DFT results

Within optB88-vdW//rev-vdW-DF2, MoO2Br2(ads) → MoO2Br(ads) + Br(ads) on Mo(321) at a Br precoverage of 6.3 nm⁻² (A = 1.11 nm²) (remark: the same calculation in rev-vdW-DF2 missed its lab check on clean surfaces' barriers; the saddle has no imaginary mode on a rigid slab; the layer rearranges into a higher form than its reference, and a lower one may exist) is found to have a transition-state energy referenced to the vapor-phase reactant of -3.03 eV.

Within RPBE//rev-vdW-DF2, the reaction Rh(cod)(Cp)* → Rh(cyclo[CCH2CH2CHCHCH2CH2CH])(Cp)* + H* on Rh(211) precovered with 7.9 O per nm² (1.78 nm² cell, cod: 1,5-cyclooctadiene) (remark: the barrier may be too high, as the path starts above the reactants' lowest state; the layer rearranges into a higher form than its reference, and a lower one may exist) is found to have a transition-state energy referenced to the vapor-phase reactant of 3.16 eV and a transition-state energy relative to that on the clean surface, both referenced to the gas phase of 2.61 eV.

decomposition of Al(CH3)2Cl* to Al(CH3)2* + Cl* on Al/Ni-terminated NiAl(110) preloaded with 3.0 (EtCp)/nm² (A = 1.64 nm²) was studied in rev-vdW-DF2 (remark: this method missed its lab check on clean surfaces' barriers; getting through the layer probably has a higher barrier), where its transition-state energy referenced to the vapor-phase reactant equals 0.18 eV.

the reaction Al(C2H5)3* → Al(C2H5)2* + C2H5* on Al-terminated θ-CuAl2(001) precovered with 2.2 Me-amd per nm² (1.83 nm² cell, Me-amd: N,N'-dimethylacetamidinate) was studied in optB88-vdW//rev-vdW-DF2 (remark: the same calculation in rev-vdW-DF2 missed its lab check on clean surfaces' barriers; the layer has a lower arrangement that the search missed; the barrier may be too high, as the path starts above the reactants' lowest state; the saddle has no imaginary mode on a rigid slab; the layer rearranges into a higher form than its reference, and a lower one may exist), where its transition-state energy referenced to the vapor-phase reactant equals -0.82 eV.

Within RPBE//rev-vdW-DF2, the reaction HCHO* → HCO* + H* on Ir(111) precovered with 2.9 PF3 per nm² (1.03 nm² cell) (remark: any barrier to entering the layer is left out; the saddle is mainly another motion than the bond's breaking) is found to have a transition-state energy referenced to the vapor-phase reactant of -0.11 eV.

Within r2SCAN+rVV10//rev-vdW-DF2, the SiH2Cl–Cl bond-breaking step SiH2Cl2* → SiH2Cl* + Cl* on Si-terminated NiSi2(111) with 7.8 CO nm⁻² preadsorbed (A = 1.15 nm²) (remark: the same calculation in rev-vdW-DF2 missed its lab check on clean surfaces' barriers; the layer has a lower arrangement that the search missed; counts from the reactant's rearranged layer; the top may be too high, as its layer is in a higher form than the reactant's; the layer is metastable) is found to have a transition-state energy referenced to the vapor-phase reactant of 0.13 eV and a transition-state energy relative to that on the clean surface, both referenced to the gas phase of -0.18 eV.

Within optB88-vdW//rev-vdW-DF2, the MoF4–F bond-breaking step MoF5* → MoF4* + F* on Si-terminated Mo3Si(110) with 5.9 CH3 nm⁻² preadsorbed (A = 1.35 nm²) (remark: the same calculation in rev-vdW-DF2 missed its lab check on clean surfaces' barriers; the surface itself rearranges; the layer rearranges into a higher form than its reference, and a lower one may exist; further bonds break past the saddle) is found to have a transition-state energy referenced to the vapor-phase reactant of -1.77 eV and a transition-state energy relative to that on the clean surface, both referenced to the gas phase of 0.93 eV.

Within r2SCAN+rVV10//rev-vdW-DF2, the reaction NiCp(NO)* → Ni(NO)* + (Cp)* on Ni-terminated δ-Ni2Si(100) (axes b < a < c) precovered with 7.6 H per nm² (A = 1.05 nm²) (remark: the same calculation in rev-vdW-DF2 missed its lab check on clean surfaces' barriers; the barrier may be too high, as the path starts above the reactants' lowest state; the layer rearranges into a higher form than its reference, and a lower one may exist) is found to have a transition-state energy referenced to the vapor-phase reactant of -1.20 eV.

the reaction Ru(cod)(CO)3* → Ru(CO)3* + cod* on Ru(0001) precovered with 7.5 NH per nm² (1.59 nm² cell, cod: 1,5-cyclooctadiene) was studied in rev-vdW-DF2 (remark: this method missed its lab check on clean surfaces' barriers; the layer has a lower arrangement that the search missed; only an estimate, as no saddle converged), where its transition-state energy referenced to the vapor-phase reactant equals -0.92 eV and its transition-state energy relative to that on the clean surface, both referenced to the gas phase equals 0.99 eV.

hydrogen loss from adsorbed SiH3CH3 (SiH3CH3* → SiH2CH3* + H*) on the Si-terminated C54-TiSi2(111) slab carrying 4.4 preadsorbed CH3CH(CH3)O/nm² (A = 1.36 nm²) was studied in optB88-vdW//rev-vdW-DF2 (remark: the same calculation in rev-vdW-DF2 missed its lab check on clean surfaces' barriers; the layer has a lower arrangement that the search missed; the saddle has no imaginary mode on a rigid slab; the surface itself rearranges; counts from the reactant's rearranged layer; the top may be too high, as its layer is in a higher form than the reactant's; the search may have missed a lower arrangement of the layer; a reactant or product has no intact minimum), where its transition-state energy referenced to the vapor-phase reactant equals 0.93 eV.

Within r2SCAN+rVV10//rev-vdW-DF2, adsorbed SiH3N(CH3)2 splitting into adsorbed N(CH3)2 and adsorbed SiH3 on the Si-terminated (10-12) facet of NbSi2, precovered with 7.8 CH3 nm⁻² (A = 1.53 nm²) (remark: the same calculation in rev-vdW-DF2 missed its lab check on clean surfaces' barriers; the saddle has no imaginary mode on a rigid slab; the surface itself rearranges; the layer rearranges into a higher form than its reference, and a lower one may exist; may include a further rebuilding of the surface) is found to have a transition-state energy referenced to the vapor-phase reactant of 1.14 eV.

Within RPBE//rev-vdW-DF2, Cl–H bond scission of HCl* to Cl* + H* over Ni(111) (remark: the path may rise further; only an estimate, as no saddle converged; the top lies below the separated reactants or products) is found to have a transition-state energy referenced to the vapor-phase reactant of 0.07 eV.

the reaction PtCl2(CO)2* → PtCl2(CO)* + CO* on Si-terminated PtSi(011) (axes b < a < c) precovered with 3.8 CH3 per nm² (1.58 nm² cell) was studied in optB88-vdW//rev-vdW-DF2 (remark: the same calculation in rev-vdW-DF2 missed its lab check on clean surfaces' barriers; only an estimate, as no saddle converged; further bonds break past the saddle), where its transition-state energy referenced to the vapor-phase reactant equals -1.60 eV.

the reaction Ru(EtCp)2* → Ru(cyclo[C(CHCH3)CHCHCHCH])(EtCp)* + H* on Al-terminated RuAl(100) precovered with 2.5 CH3 per nm² (A = 1.61 nm²) was studied in rev-vdW-DF2 (remark: this method missed its lab check on clean surfaces' barriers; any barrier to entering the layer is left out), where its transition-state energy referenced to the vapor-phase reactant equals 0.24 eV.

the reaction CH4* → CH3* + H* on Si-terminated MnP-type RhSi(011) (axes b < a < c) precovered with 8.8 CH3 per nm² (A = 1.58 nm²) was studied in optB88-vdW//rev-vdW-DF2 (remark: the same calculation in rev-vdW-DF2 missed its lab check on clean surfaces' barriers; the layer has a lower arrangement that the search missed; the barrier may be too high, as the path starts above the reactants' lowest state; counts from the reactant's rearranged layer; the top may be too high, as its layer is in a higher form than the reactant's; the search may have missed a lower arrangement of the layer; the barrier may be too low, as DFT didn't follow the whole path), where its transition-state energy referenced to the vapor-phase reactant equals 1.89 eV and its transition-state energy relative to that on the clean surface, both referenced to the gas phase equals 0.82 eV.

SiHCl3(a) → SiCl3(a) + H(a) on Si-terminated TaSi2(10-12) predosed to a coverage of 17.7 Ta atoms/nm² (A = 1.53 nm²) was studied in r2SCAN+rVV10//rev-vdW-DF2 (remark: the same calculation in rev-vdW-DF2 missed its lab check on clean surfaces' barriers; the layer has a lower arrangement that the search missed; the surface itself rearranges; the path may rise further; only an estimate, as no saddle converged), where its transition-state energy referenced to the vapor-phase reactant equals -0.84 eV.